Mn3Si (space group Pm-3m)
functional: PW91
net magnetic moment μ: 1.3 μB/atom

B2 RhFe
functional: GGA-PBE
net magnetic moment μ: 2.1 μB/atom
observed: saturation moment per atom 1.85 μB (CsCl-type, polycrystal, 52.0 at.% Rh; high-temperature ferromagnetic phase, extrapolated to 0 K, magnetization)

orthorhombic Cs2MnSe2 (space group Ibam)
functional: WC
net magnetic moment μ: 1.0 μB/atom

tetragonal CsMn2P2 (space group I4/mmm), spins alternating (100) planes
functional: DFT-LDA
net magnetic moment μ: 0.0 μB/atom